r2SCAN with spin–orbit coupling gives MgScO(BO3) (Pnma) a valence spin splitting of 0.00 meV, a valence spin splitting coefficient α of 0.00 eV Å, a conduction spin splitting of 0.00 meV and a conduction spin splitting coefficient α of 0.00 eV Å. r2SCAN with spin–orbit coupling predicts that Ba3OS2 (C2/c) has a valence spin splitting of 0.00 meV, a valence spin splitting coefficient α of 0.00 eV Å, a conduction spin splitting of 0.00 meV and a conduction spin splitting coefficient α of 0.00 eV Å.